Simulation summary

- Ni<sub>3</sub>Ir<sub>2</sub>Ga<sub>3</sub> in Cmmm, No. 65: DFT (r2SCAN) nearest neighbours (Ir–Ga) 2.48 Å, nearest neighbours (Ni–Ga) 2.55 Å, nearest neighbours (Ni–Ni) 2.57 Å
- Fr<sub>2</sub>AgGa<sub>3</sub>F<sub>12</sub> in R-3m, No. 166: DFT (r2SCAN) nearest neighbours (Ga–F) 1.83 Å, nearest neighbours (Ag–F) 2.47 Å, nearest neighbours (Fr–F) 3.07 Å
- Na<sub>3</sub>Li<sub>3</sub>MnI<sub>8</sub> in R-3m, No. 166: r²SCAN+U+rVV10 nearest neighbours (Mn–I) 2.95 Å, nearest neighbours (Li–I) 3.00 Å, nearest neighbours (Na–I) 3.15 Å
- ordered CaZn<sub>2</sub>In<sub>0.5</sub>Ga<sub>1.5</sub> in P-4m2, No. 115: DFT (r2SCAN) nearest neighbours (Zn–Ga) 2.44 Å, nearest neighbours (Zn–In) 2.68 Å, nearest neighbours (Ca–Ga) 3.21 Å
- Mg<sub>3</sub>Pd<sub>4</sub>Si in I4/mmm, No. 139: DFT (r2SCAN) nearest neighbours (Mg–Pd) 2.62 Å, nearest neighbours (Pd–Si) 2.62 Å
- Sc<sub>3</sub>Pt<sub>4</sub>Zn<sub>4</sub> in Immm, No. 71: DFT (r2SCAN) nearest neighbours (Pt–Zn) 2.50 Å, nearest neighbours (Sc–Pt) 2.81 Å
- Nb4GaB in P4/mcc: DFT (r2SCAN) nearest neighbours (Nb–B) 2.44 Å, nearest neighbours (Ga–Ga) 2.53 Å
- Na3Pb2TaSe6 in C2/m: r²SCAN+rVV10 nearest neighbours (Ta–Se) 2.60 Å, nearest neighbours (Na–Se) 2.90 Å, nearest neighbours (Pb–Se) 2.99 Å
- Au(O<sub>2</sub>)F in C222<sub>1</sub>, No. 20: r²SCAN+rVV10 nearest neighbours (O–O) 1.32 Å, nearest neighbours (Au–O) 1.99 Å, nearest neighbours (Au–F) 2.08 Å
- Pt<sub>2</sub>CdSi in Pmmn, No. 59: DFT (r2SCAN) nearest neighbours (Pt–Si) 2.40 Å, nearest neighbours (Pt–Cd) 2.85 Å
- MgPdGa in Pnma: DFT (r2SCAN) nearest neighbours (Pd–Ga) 2.52 Å, nearest neighbours (Mg–Pd) 2.74 Å
- ZnMo<sub>2</sub>O<sub>4</sub> in Fd-3m, No. 227: r²SCAN+U nearest neighbours (Zn–O) 1.98 Å, nearest neighbours (Mo–O) 2.14 Å